Simulation summary

According to rev-vdW-DF2, the reaction BH3* → BH2* + H* on Mo(110) precovered with 2.7 N(CH3)2 per nm² (1.12 nm² cell) (remark: this method missed its lab check on clean surfaces' barriers; any barrier to entering the layer is left out) has an apparent activation barrier, referenced to the gas-phase reactant of -2.73 eV.
According to r2SCAN+rVV10//rev-vdW-DF2, the reaction (CH3)2NNH2* → CH3N(CH2)NH2* + H* on Ru(0001) precovered with 11.8 F per nm² (1.02 nm² cell) (remark: the same calculation in rev-vdW-DF2 missed its lab check on clean surfaces' barriers; the barrier may be too high, as the path starts above the reactants' lowest state; any barrier to entering the layer is left out) has an apparent activation barrier, referenced to the gas-phase reactant of -1.61 eV.
At the RPBE//rev-vdW-DF2 level, the reaction Ni(tmeda)Cl2* → Ni(CH3N(CH2)CH2CH2N(CH3)CH3)Cl2* + H* on Ni/Si-terminated NiSi(111) precovered with 2.6 H per nm² (1.54 nm² cell, tmeda: tetramethylethylenediamine) (remark: only an estimate, as no saddle converged; may be bound too weakly, as this method favours another spin) shows an apparent activation barrier, referenced to the gas-phase reactant of 2.38 eV.
According to optB88-vdW//rev-vdW-DF2, HCOOH* → HCOO* + H* on Cp-precovered Rh(111) (1.3 Cp/nm²) (cell cross-section 1.57 nm^2) (remark: the same calculation in rev-vdW-DF2 missed its lab check on clean surfaces' barriers; any barrier to entering the layer is left out) has an apparent activation barrier, referenced to the gas-phase reactant of -0.49 eV.
According to r2SCAN+rVV10//rev-vdW-DF2, Ru(CO)5* dissociation to Ru(CO)4* and CO* on Al-precovered, Al-terminated RuAl(100) (14.9 added atoms/nm²) (cell cross-section 1.61 nm^2) (remark: the same calculation in rev-vdW-DF2 missed its lab check on clean surfaces' barriers; the surface itself rearranges; the layer is metastable; further bonds break past the saddle) has an apparent activation barrier, referenced to the gas-phase reactant of -2.59 eV and a difference in gas-referenced transition-state energy between the covered and clean surfaces (covered − clean) of -0.78 eV.
At the RPBE//rev-vdW-DF2 level, Si3H8* → SiH3SiH2SiH2* + H* on Si-terminated IrSi(011) (b < a < c) with 8.9 Cl nm⁻² preadsorbed (cell cross-section 1.57 nm^2) (remark: the saddle has no imaginary mode on a rigid slab; any barrier to entering the layer is left out; DFT didn't follow the whole path) shows an apparent activation barrier, referenced to the gas-phase reactant of 1.41 eV.
According to optB88-vdW//rev-vdW-DF2, the reaction HI* → H* + I* on Al-terminated γ-TiAl(110) precovered with 7.3 I per nm² (cell cross-section 1.37 nm^2) (remark: the same calculation in rev-vdW-DF2 missed its lab check on clean surfaces' barriers; the layer has a lower arrangement that the search missed; the surface itself rearranges; counts from the reactant's rearranged layer; the search may have missed a lower arrangement of the layer; may include a further rebuilding of the surface) has an apparent activation barrier, referenced to the gas-phase reactant of 0.08 eV.
At the r2SCAN+rVV10//rev-vdW-DF2 level, the reaction cyclo[C(CH3)(SiI3)CHCHCHCH]* → (MeCp)* + SiI3* on Si-terminated HfSi(210) (axes b < c < a) (remark: the same calculation in rev-vdW-DF2 missed its lab check; it probably has a faster way to split; further bonds break past the saddle) shows an apparent activation barrier, referenced to the gas-phase reactant of -1.81 eV.